O3 Sc1 V1 (space group R3c, rhombohedral) by BLYP (remark: doubtful: it includes the strain energy of another functional's geometry) → energy of mixing from V2O3 and Sc2O3 in the R-3c structure 17.41 meV/atom